First-principles data

Formula, Space group, System, Functional, Remark, Result, expt.
Hf2Si, I4/mcm, +2.4% biaxial strain in the (001) plane, r2SCAN, -, ε_zz (z normal to the (001) plane) -1.183 %, -
AlGaIn₂Se₄, No. 5, -, HSE06, -, calculated minimum vertical band gap 2.277 eV, -
CdCuZn₂, No. 123, -, HSE03, -, calculated band gap 0.00 eV, -
skippenite (Bi₂Se₂Te), No. 166, P = 1.5 GPa, r²SCAN+D3(BJ), -, relative volume change -3.901 %, -
KLiO₂Zn, No. 156, -, TM, -, direction-averaged hole mass m_h (harmonic mean) 1.159 mₑ, -
rock salt MgTe, -, ε_biax = +0.5% in the (001) plane, HSE06, -, calculated band gap 0.99 eV, unstrained MgTe (phase not stated): band gap = 3.6 eV
AlB₅N₆, No. 156, P = 5 GPa, DD-RSH-CAM, -, calculated band gap 5.58 eV, -
As₂BeP₂Pb₂Zn, No. 1, -, PET-OMat-S (machine-learned potential), -, average volume per atom 24.2 Å³/atom, -
LuMoN₃, No. 40, -, PBEsol, -, effective mass of electrons 1.00 mₑ, -
Ge₂Si₃Sn, No. 119, -2.4% uniaxial strain parallel to [001], LDA, -, average volume per atom 22.6 Å³/atom, -
LaSc2In3N6, P3m1, -, PET-OMat-S (machine-learned potential), -, average volume per atom 13.3 Å³/atom, -
Au₉InSb₂, No. 164, -, SOGGA11, doubtful, DOS within ~0.4 eV of E_F 0.317 states/eV per atom, -
BaGa, No. 166, -, BEEF-vdW, -, average volume per atom 40.2 Å³/atom, -
AuMg₂Sn, No. 123, -, LDA, doubtful, DOS within ~0.2 eV of E_F 0.311 states/eV per atom, -
GaTi₂Zn, No. 139, with the lattice vectors of Ti₂ZnSn, LAK, -, DOS within ~0.2 eV of E_F 0.966 states/eV per atom; average electron speed at the Fermi level 3.277 10⁵ m/s, -
HfS₃Se₃Ti₂, No. 156, -, HSE06+D3(BJ), -, calculated minimum vertical band gap 0.841 eV, -